Calculated properties

Compound; Symmetry; observed; Theory; Remark; Result
PbSe(110) grown on Ta3N5(001); -; -; r2SCAN+rVV10; -; "W_sep 1.01 J m-2; minimum interfacial distance 2.39 Å; dipole potential step across the interface 0.102 eV"
1L-ZrS3 on an As(0001) electrode; -; -; r2SCAN+rVV10; -; "unrelaxed interfacial cleavage energy 0.282 J m-2; monolayer–substrate separation 3.35 Å; WF of the contact 4.29 eV; change in E_vac after adding the 2D layer 0.497 eV"
InGaN2(100) [wurtzite (11-20)] grown on rhombohedral BaTiO3(11-20); -; -; r2SCAN+rVV10; -; "W_sep 1.33 J m-2; minimum interfacial distance 1.89 Å; dipole potential step across the interface 1.44 eV"
FePd(100) on top of LaTaO4(001); -; -; r2SCAN+rVV10 with HSE06 band edges; this method failed a lab check: a barrier's change between two metals on one substrate; "n-type Schottky barrier 0.525 eV; p-type Schottky barrier 4.47 eV"
BaSe(100) grown on RbLuO2(10-11), coincidence cell 2; -; -; r2SCAN+rVV10 with HSE06 band edges; -; "VBO (BaSe − RbLuO2) 1.35 eV; CBO (BaSe − RbLuO2) -1.15 eV"
MnAl(201) grown on K2Se(110), coincidence cell 2; -; -; r2SCAN+rVV10; this method failed a lab check: work of separation; W_sep 0.951 J m-2
TiB(101) grown on AlN(10-10); -; -; r2SCAN+rVV10; -; "minimum interfacial distance 2.14 Å; dipole potential step across the interface 0.773 eV"
Ho(0001) on top of CaGe2O5(10-1), coincidence cell 2; -; -; r2SCAN+rVV10 with HSE06 band edges; "this method failed a lab check: a barrier's change between two metals on one substrate; 4f levels left out"; "n-type Schottky barrier 0.875 eV; p-type Schottky barrier 3.80 eV"
cubic TiSrO3; Pm-3m, #221; smallest direct gap 3.75 eV (cubic perovskite, Γ-Γ); r2SCAN; -; theoretical minimum direct band gap 2.63 eV
IrSi(010) grown on As2S3(010); -; -; r2SCAN+rVV10; this method failed a lab check: work of separation; W_sep 1.24 J m-2
CaO(100) grown on trigonal SiO2(10-11), coincidence cell 2; -; -; r2SCAN+rVV10 with HSE06 band edges; -; "VBO (CaO − SiO2) 1.44 eV; CBO (CaO − SiO2) -1.11 eV"
In2Se3-tet on PtSeS; -; -; HSE06 with r2SCAN's spin-orbit shift; -; "theoretical band gap of PtSeS 2.11 eV; theoretical band gap of In2Se3-tet 1.50 eV"
Mg2Ge(111) grown on Sb2Te3(0001); -; -; r2SCAN+rVV10; -; "W_sep 0.645 J m-2; minimum interfacial distance 2.91 Å; dipole potential step across the interface -1.29 eV"
GaSb(100) grown on Sr2In2O5(100); -; -; r2SCAN+rVV10 with HSE06 band edges; -; "VBO (GaSb − Sr2In2O5) 1.34 eV; CBO (GaSb − Sr2In2O5) -0.342 eV"
Si3Ge(112) [diamond structure (110)] grown on La2Hf2O7(110); -; -; r2SCAN+rVV10 with HSE06 band edges; -; "VBO (Si3Ge − La2Hf2O7) 3.47 eV; CBO (Si3Ge − La2Hf2O7) -1.61 eV"
Fm-3m PbSe(100) on R-3m Ca2AsI(10-14), fit 2; -; -; r2SCAN+rVV10; -; "W_sep 0.973 J m-2; minimum interfacial distance 2.85 Å; dipole potential step across the interface 0.617 eV"
tetragonal YSi2(001) on top of hexagonal MoS2(0001); -; -; r2SCAN+rVV10 with HSE06 band edges; this method failed a lab check: a barrier's change between two metals on one substrate; "n-type Schottky barrier 0.394 eV; p-type Schottky barrier 1.05 eV"
Cu(110) grown on Zr2N2S(10-10); -; -; r2SCAN+rVV10; -; "minimum interfacial distance 1.99 Å; dipole potential step across the interface 0.103 eV"
GaF3(01-12) grown on HfO2(010) (Pbca); -; -; r2SCAN+rVV10; -; "W_sep 2.08 J m-2; minimum interfacial distance 1.89 Å; dipole potential step across the interface 2.44 eV"
HfN(100) grown on GaP(110); -; -; r2SCAN+rVV10; -; "minimum interfacial distance 2.55 Å; dipole potential step across the interface -2.85 eV"
ZrPtGe(001) grown on YNbO4(22-1); -; -; r2SCAN+rVV10; -; "minimum interfacial distance 2.18 Å; dipole potential step across the interface 0.137 eV"
Fdd2 Y3Ge5(011) on Fm-3m Pt(100), fit 2; -; -; r2SCAN+rVV10; -; "W_sep 4.29 J m-2; minimum interfacial distance 2.37 Å; work function difference (Y3Ge5 minus Pt) -1.37 eV"
amorphous Hf0.9Mg0.1O1.16N0.5 on 4H-SiC; -; -; r2SCAN; a learned potential made the glass; "gate dielectric density 9.13 g/cm³; optical permittivity of the dielectric 4.95"
Ti5Si4(100) on top of TiO2(110) (P4_2/mnm); -; -; r2SCAN+rVV10 with HSE06 band edges; this method failed a lab check: a barrier's change between two metals on one substrate; "n-type Schottky barrier 0.393 eV; p-type Schottky barrier 2.98 eV"